[MN15] CoCrMgS₄ (Imma), neutral Co vacancy, 28-atom supercell: net spin magnetization integrated over the cell = 9 μB, maximum local spin moment = 3.050 μB